compound; symmetry; case; functional; shear modulus [GPa]; Young's modulus [GPa]
NbMn2; P63/mmc; no spin; r²SCAN; 64.1; 178